First-principles data

With r²SCAN+rVV10, we obtain for a top Zn atom (originally bonded to 4 F and 1 O) carrying 2 NH2 (the surface has 2 F fewer) on fluorinated hexagonal wurtzite (P6_3mc) ZnO(10-10) with 11.9 F/nm² (1.34 nm² surface cell) (remark: the surface is metastable, as it has a lower form) a q_Bader(Zn) of 1.28 e, a net Bader charge of all ligands of -0.97 e, a displacement of the Zn atom away from the surface of 0.23 angstrom, a shortest surface bond of the Zn atom of 2.05 angstrom and a remaining surface coordination of the Zn atom, ligands excluded of 2.